With DFT-PBEsol, we obtain for a neutral Ga antisite on the N site (GaN) (1-fold site) in monoclinic Ga5N2P2Sb (space group Cm) (30-atom host supercell) a mean outward relaxation of the nearest neighbours around the defect of 0.118 Å and a maximum host-atom displacement of 1.567 Å.
Calculations on monoclinic MoW8Nb2(100) (space group C2/m) (film thickness 15.6 Å) with rev-vdW-DF2 yield a D(E) averaged from about 0.2 eV below to about 0.2 eV above EF of 0.651 states/eV per atom.
With DFT-r2SCAN, we obtain for cubic Ru2NbZr(110) (space group Fm-3m) (film thickness 9.0 Å) a workfunction of 4.29 eV.
Calculations on tetragonal ZnScLa2(110) (space group P4mm) (film thickness 10.0 Å) with rMS-RPBEl yield a calculated bandgap energy of 0.00 eV.
Calculations on a neutral O interstitial in Fe3Al (space group Fm-3m) (32-atom cell, Al-rich) with DFT-r2SCAN yield a formation energy of -1.45 eV.
Calculations on a neutral Cu antisite on the Se site (CuSe) (next to 3 Cu and 1 Ge) in tetragonal Cu6TiGeSe8 (space group I-4m2) (32-atom cell, chemical potentials of the pure elements) with DFT-r2SCAN (remark: doubtful: it includes the strain energy of another functional's geometry) yield a formation energy of 2.27 eV.
Calculations on Ta incorporated on the In sublattice (TaIn) in tetragonal copper indium ditelluride (space group I-42d) (substitution level 1/8) with DFT-r2SCAN yield a lattice parameter along the a axis of 6.228 Å, a lattice parameter c of 12.44 Å, a doped-site bond distance d_avg, averaged over the 4 nearest neighbours of 2.726 Å and a ΔV_atom/V_atom of -0.553 %.
With HSE12, we obtain for rhombohedral NiPtF2(11-20) (space group R-3m) (film thickness 8.4 Å) a net magnetization of 0.62 μ_B/atom.
Calculations on N substituting for O (site 1 of 3) in KGaCr2O8 (space group C2/m) (1 in 24) with r2SCAN+rVV10 yield a calculated largest energy gap near the Fermi level of 1.220 eV and a calculated E_LUMO − E_HOMO of 0.957 eV.
Calculations on trigonal Ni2Co(0001) (space group P-3m1) (film thickness 18.0 Å) with DFT-PBEsol yield a specific surface energy of 2.22 J/m^2.
With r2SCAN+SOC, we obtain for rhombohedral Ti6ZrGe4(0001) (space group R-3m) (film thickness 14.0 Å) (remark: doubtful: it includes the strain energy of another functional's geometry) a specific surface energy of 1.83 J/m^2.
With DFT (LDA), we obtain for monoclinic GaIn4AlSe6 (space group Cm) a calculated bandgap energy of 0.59 eV.
With DFT (LDA), we obtain for a slab model of the (110) surface of Al3Ru2Mg (approximately 9 Å thick, indexed in the unit cell of the ordered structure) a workfunction of 4.61 eV.
With DFT-PBEsol, we obtain for orthorhombic IrY3O7 (space group C222_1) (remark: not the ground state; doubtful) a spin polarization near EF of -38.49 %.
Calculations on the (10-10) surface of NbPdSi (space group P-62m) (9.2 Å film) with DFT (LDA) yield a D(E) averaged from about 0.2 eV below to about 0.2 eV above EF of 0.643 states/eV per atom.
Calculations on a (10-10) film of Fe6Co5Ni (about 10 Å thick ({211} on the underlying cubic axes), with Ru for the outermost Fe) with DFT-HSE06 (remark: doubtful: the cells may differ in a second way, such as a distortion that only some of them made, so their differences needn't come from the stated change) yield a D(E) averaged from about 0.2 eV below to about 0.2 eV above EF of 0.212 states/eV per atom and a spin polarization near EF of 16.37 %.
Calculations on a slab model of the (010) surface of NbZr3Hf (slab thickness of about 14 Å, indexed in the ordered cell, Zr atoms nearest the surface replaced with Sc) with DFT-HSE06 yield a calculated bandgap energy of 0.00 eV.
With LDA+U, we obtain for trigonal Ni2SrF6 (space group P-31m) a maximum site-projected spin moment of 1.763 μ_B.
With HISS, we obtain for orthorhombic Ni6Pt5V(001) (space group Immm) (film thickness 16.9 Å) a workfunction of 5.07 eV.
Calculations on a neutral vacancy on the Ni sublattice (VNi) (site 2 of 3) in monoclinic Ga6Ni5 (space group C2/m) (33-atom host supercell) with DFT-r2SCAN yield a mean outward relaxation of the nearest neighbours around the defect of -0.037 Å and a maximum host-atom displacement of 0.108 Å.
With WC, we obtain for Ti2CuAl (space group P21/m) a D(E) averaged from about 0.2 eV below to about 0.2 eV above EF of 0.754 states/eV per atom.
With DFT-r2SCAN, we obtain for Sb incorporated on the Ga sublattice (SbGa) in MAX-phase GaTi2C (substitution level 1/8) a substitutional energy of -0.39 eV.
With DFT-HSE06, we obtain for monoclinic AlSc2Ca2Se6 (space group C2/m) a formation energy of -1.76 eV atom⁻¹.
With DFT-r2SCAN, we obtain for the (10-11) surface of TaNiSi (space group R-3m) (6.6 Å film) a workfunction of 4.76 eV.
With DFT-HSE06, we obtain for a (10-11) film of Ba2Sr7 (about 10 Å thick ({811} on the underlying cubic axes), with Eu for the outermost Sr) a net magnetization of 0.89 μ_B/atom.
Calculations on monoclinic Ru8SiGe3 (space group Pm) with DFT-PBEsol yield a formation energy of -0.19 eV atom⁻¹.
With rev-vdW-DF2, we obtain for Si incorporated on the Ge sublattice (SiGe) (4-fold site) in orthorhombic ZnRh4La2Ge3 (space group C222) (substitution level 1/9) a D(E) averaged from about 0.4 eV below to about 0.4 eV above EF of 0.609 states/eV per atom.
With DFT-HSE06, we obtain for trigonal GaZn2Sc3(11-20) (space group P-3m1) (film thickness 4.7 Å) a calculated bandgap energy of 0.00 eV.
With r2SCAN+rVV10, we obtain for hexagonal Sn5NiY3 (space group P-62m) a calculated bandgap energy of 0.00 eV.
Calculations on orthorhombic Ag2S3(010) (space group Fdd2) (film thickness 12.3 Å) with DFT-HSE06 yield an ionization potential (IP) of 5.95 eV.
With DFT-HSE06, we obtain for Li incorporated on the Mg sublattice (LiMg) in orthorhombic HgMgSe2 (space group Pna2_1) (substitution level 1/8) a calculated largest energy gap near the Fermi level of 1.708 eV and a calculated E_LUMO − E_HOMO of 0.000 eV.
Calculations on orthorhombic FeHfP(100) (space group Pnma) (film thickness 12.4 Å) with DFT-PBEsol yield a calculated bandgap energy of 0.00 eV.